First-principles data

crystal; symmetry; case; functional; calculated VBM–CBM gap [eV]
InGaAlN3; P3m1; +1.5% biaxial strain in the (0001) plane; DFT-PBE; 0.73